DFT results

initially bare AlN(10-10), after adsorbing 4.3 F per nm² (0.93 nm² cell) was studied in r²SCAN+rVV10 (remark: a rebuilt layer, which a real surface needn't reach), where its valence-band maximum (VBM) of the upper half-slab on the absolute vacuum scale equals -6.64 eV and its lowest empty level of the top half of the slab, measured from vacuum equals -4.50 eV.

Within HSE06//r²SCAN+rVV10, Ge(100)-(2×1), with one H on each dimer atom, after adsorbing 0.8 O per nm² (1.28 nm² cell) (remark: r2SCAN+rVV10 missed its lab check on level shifts) is found to have a valence-band maximum (VBM) of the upper half-slab on the absolute vacuum scale of -5.12 eV and a lowest empty level of the top half of the slab, measured from vacuum of -3.36 eV.

Within r²SCAN+rVV10, a reconstructed hydroxylated tetragonal SrTiO3(001), SrO-terminated, with OH bridging two Sr and lattice OH, after replacing 6.6 OH per nm² by Cl (cell area 1.21 nm²) (remark: a rebuilt layer, which a real surface needn't reach) is found to have a valence-band maximum (VBM) of the upper half-slab on the absolute vacuum scale of -7.16 eV and a lowest empty level of the top half of the slab, measured from vacuum of -4.67 eV.

Within HSE06//r²SCAN+rVV10, bare m-ZrO2(001) + 8.4 HBr(ads)/nm² in a rearranged geometry (cell area 1.07 nm²) (remark: a rebuilt layer, which a real surface needn't reach) is found to have a valence-band maximum (VBM) of the upper half-slab on the absolute vacuum scale of -7.76 eV and a lowest empty level of the top half of the slab, measured from vacuum of -3.81 eV.